{"formula": "a-HfO2 with an OH site density of 6.7 sites/nm²", "case": "reaction OH* + aniline → NHPh* + H2O, 1.19 nm² of surface per supercell", "xc": "r2SCAN+rVV10", "remark": "this method missed its lab check on barriers; one patch of a glass that a learned potential made", "activation barrier from the adsorbed state [eV]": 1.07, "TS energy relative to separated reactants [eV]": -0.33}
{"formula": "bare W(110)", "case": "reaction Hf(MeCp)2Me2 → HfC13H15* + H* + H* + CH3* (in which further bonds part too; Hf(MeCp)2Me2 = dimethylbis(methylcyclopentadienyl)hafnium), 1.13 nm² cell", "xc": "r2SCAN+rVV10", "remark": "this method missed its lab check on barriers; a higher saddle may lie on the way; crowded by its periodic images; other bonds change too; the adsorbed molecule has a nearly broken bond", "activation barrier from the adsorbed state [eV]": 0.19}